{"formula": "monoclinic ZrO₂", "case": "vanadium at the Zr position, charge -1, spin 1, about C1 symmetry, nucleus: O with 3 Zr at 2.13 to 2.26 Å and 1 V at 2.19 Å, 2.19 Å from the atom with the most spin", "xc": "HSE06 hybrid DFT", "¹⁷O A-tensor eigenvalue of smallest magnitude [MHz]": 0.29, "principal component of A(¹⁷O) with the second-largest magnitude [MHz]": 1.79, "oxygen-17 hyperfine interaction tensor eigenvalue farthest from zero [MHz]": 3.90, "core-polarisation term of the isotropic ¹⁷O HFCC [MHz]": -0.06}
{"formula": "gas-phase reaction BCl₃ + CH₃C(O)OH → BCl₂OC(CH₃)(O) + HCl", "xc": "PW6B95-D3(BJ)//ωB97X-D3(BJ)", "remark": "the same calculation in ωB97M-V missed its lab check on activation energies", "ΔH‡ (298 K, singlet path, vs. separated reactants) [kJ mol⁻¹]": -15.3}
{"formula": "GaP", "case": "Cd(Ga)–Mg(Ga) pair, Q = -1, S = 1/2, point group ~Cs", "xc": "HSE06 hybrid DFT", "combined contribution of all cadmium atoms to the net spin magnetisation [electrons]": 0.04, "combined contribution of all gallium atoms to the net spin magnetisation [electrons]": 0.04, "combined contribution of all magnesium atoms to the net spin magnetisation [electrons]": 0.03, "combined contribution of all phosphorus atoms to the net spin magnetisation [electrons]": 0.89}
{"formula": "ZnO", "case": "Feᵢ, 1 × 10^20 defects per cm^3, each with charge +2 and 4 unpaired electrons, no phonon scattering by free carriers", "xc": "r²SCAN + T-matrix and Boltzmann transport", "remark": "this method missed its lab check on dopants that give free carriers; the defect's scattering is probably a little low; leaves out scattering by the defect's spin or reorientation; the longest shear waves are probably too slow", "mean phonon-defect scattering rate at 0.5 THz (force-constant perturbation only) [ns⁻¹]": 0.049, "mean phonon-defect scattering rate at 1 THz (force-constant perturbation only) [ns⁻¹]": 0.94}
{"formula": "Si(100)-(2×1), with one H on each dimer atom", "case": "band of the C-C stretch of CH bonded to two C and Ru (the lower in wavenumber of 2 such; one mode per cell) at the reacting site after the step Si-H* + RuCp2 → Si-Ru(C5H5)* + CpH, 1.2 nm² cell", "xc": "rev-vdW-DF2", "remark": "the product may have lower forms", "average interatomic distance in the bonds that stretch [Å]": 1.436}
{"formula": "hexagonal La₂O₃", "case": "Y(La)–Hᵢ pair, q = -1, point group Cs", "xc": "PBEsol at r²SCAN's lattice", "mean H–O distance over 6 neighbors of the defect H atom in a 70-site cell with one k-point [Å]": 2.563}
{"formula": "bare (100) surface of MgO", "case": "ordered monolayer of the phosphonic acid C8H19O3P (R-PO(OH)2 → RPO3H* + H*, R = octyl, H* on a surface anion), grafting density 3.25 molecules/nm², 2 per simulation cell", "xc": "rev-vdW-DF2", "remark": "this kind of calculation missed its lab check; such tilts were far too large", "mean tilt angle θ of the tails relative to the surface normal [deg]": 55.5}
{"formula": "a-InZnO (In:Zn = 1:1)", "case": "O atom (bonded to 4 In at 2.21 to 2.30 Å), melt-quench model no. 5, without defects", "xc": "LAK on r²SCAN geometries", "remark": "such values missed their lab check; a learned potential made the glass", "¹⁷O quadrupolar coupling constant C_Q [MHz]": -1.87}